First-principles data

## cubic SiC (silicon carbide) (#216), Hf_Si at the (111) intrinsic stacking fault, charge state 0
r²SCAN (VASP) results
remark: not checked against measurements
segregation energy at the site closest to the fault plane (negative = bound): -0.205 eV
E_seg at the most stable site near the fault, negative for binding: -0.213 eV
change in the fault energy per 1% of sites (of the Si sites, estimated for a dilute random solution): -6.3 mJ/m²

## hexagonal Ru (ruthenium metal) (#194), Ru-site Ge at the energy barrier top for 1/3[-12-10] shear on (10-10)
PBEsol on r²SCAN geometries results
remark: not checked against measurements
segregation energy at the site closest to the fault plane (negative = bound): -0.463 eV
E_seg at the most stable site near the fault, negative for binding: -0.734 eV